First-principles data

grain-boundary Y in bcc Mo, S3 (111)[11̄0] symmetric tilt boundary, one segregated atom for every 0.69 nm² of boundary by GGA-PBEsol (remark: the same calculation in r2SCAN missed its lab check) => segregation energy at the preferred site with respect to the substitutional position in bulk Mo (negative = exothermic) -1.17 eV